First-principles data

adsorbed Mo(C₆H₆)₂ on bare Ru(0001) (coverage 0.99 per nm², intact) was studied in r2SCAN+rVV10 (remark: partly dissociated, with a bond stretched by over 18%; at best metastable, as a reacted form is lower in r2SCAN+rVV10), where its net QTAIM charge of the adsorbate equals -0.20 e.